Li4Si3O8 (I-4); r²SCAN; crystallographic density Dx 2.63 g/cm3; E_compound − E_competing phases 64 meV/atom; crystal binding energy relative to isolated atoms 5.60 eV per atom
CdZn4Te5 (I-4); HSEsol; formation energy per atom -0.57 eV per atom